Compound	Space group	Method	Result
Ru3Co2Al5	P2/m	r2SCAN meta-GGA	average distance between Ru and its 8 nearest neighbours 2.550 Å
Ti8Ru5Ir	P1, triclinic	r2SCAN meta-GGA	average distance between Ru and its 8 nearest neighbours 2.666 Å
Fe4RuCoAl6	Cmmm	r2SCAN meta-GGA	average distance between Ru and its 8 nearest neighbours 2.564 Å
RuRh2Co2Al5	P2/m, monoclinic	r2SCAN meta-GGA	average distance between Ru and its 8 nearest neighbours 2.530 Å; average distance between Rh and its 8 nearest neighbours 2.562 Å